DFT results

amorphous indium gallium zinc oxide with an atomic ratio of In:Ga:Zn = 1:1:4, Zn atom (bonded to 4 O; 3.60 Å from the defect) at interstitial H (charge -1; as H on metal; nearest metals Zn at 1.7 Å, In at 2.0 Å, Zn at 2.8 Å, In at 3.3 Å and Zn at 3.4 Å); HSE06 on r2SCAN geometries (remark: such values missed their lab check; a learned potential made the glass; usually not the lowest form at this charge); C_Q (e²qQ/h) of ⁶⁷Zn 31.0 MHz